DFT results

AlGaN2 (No. 156), (11-20) slab, 6.3-Å-thick slab
functional: DFT-PBEsol
electron affinity: 3.65 eV

YCo2Ge2 (I4/mmm)
functional: DFT-PBEsol
density of states within about 0.2 eV of the Fermi level: 0.623 states/eV per atom

α-SnO, nanosheet, 3-layer stack
functional: PBE+D3(BJ)
cleavage energy: 0.58 J/m²

Zr2HfN3 (No. 139)
functional: DFT-PBE
density of states within about 0.2 eV of the Fermi level: 0.309 states/eV per atom